DFT results

Within harmonic transition-state theory on RPBE//rev-vdW-DF2, the reaction Rh(cod)(Cp)* + O* → Rh(Cp)* + cyclo[CH(O)CH2CH2CHCHCH2CH2CH]* on Rh(111) (cod: 1,5-cyclooctadiene) (remark: the path may rise further; only an estimate, as no saddle converged) is found to have a 200 °C forward rate constant per site at unit coverages, log10(k/s⁻¹) of -5.4, a 300 °C forward rate constant per site at unit coverages, log10(k/s⁻¹) of -2.3, a 400 °C forward rate constant per site at unit coverages, log10(k/s⁻¹) of -0.2 and a base-10 logarithm of the per-site reverse rate constant in s⁻¹ at 300 °C and unit coverages of -1.4.
m-Hf0.5Zr0.5O2 (space group P21/c) with substitutional Ta at 6.25% of cation sites and N at 3.12% of anion sites (0 GPa, Hf15Zr15Ta2O62N2 quasirandom supercell, single configuration) was studied in LDA (remark: not checked against measurements), where its computed electronic band gap (counting any defect levels) equals 3.4 eV.
Within HSE06 on r²SCAN geometries, an O atom (bonded to 1 Ga and 3 Zn; 2.97 Å from the defect) at an O vacancy (charge +2; the missing O was bonded to 1 In and 3 Zn; nearest metals Zn at 2.0 Å, Zn at 2.0 Å, Zn at 2.3 Å, In at 2.4 Å and In at 3.3 Å) in amorphous In-Ga-Zn oxide (In:Ga:Zn = 1:1:2) (remark: such values missed their lab check; a learned potential made the glass; includes a lasting rearrangement of the glass) is found to have a ¹⁷O quadrupolar coupling constant C_Q of -3.00 MHz.
Interstitial Cl in Al3Sc (Pm-3m) was studied in r²SCAN + defect scattering theory (remark: not checked against measurements; a host atom left its site as it relaxed), where its dρ_0/dc (c → 0) equals 23.8 μΩ cm per at.%.